First-principles data

Crystal & Space group & Case & Theory & Result \\
\hline
Mg4Zn3 & R-3, No. 148 & - & DFT (PBEsol) & near-Fermi-level density of states (DOS, window half-width ≈ 0.4 eV) 0.314 states/eV per atom \\
MgZr2N & R3m, No. 160 & (11-20) surface plane, 8.2 Å thick & DFT (PBEsol) & surface energy per unit area 1.76 J m-2 \\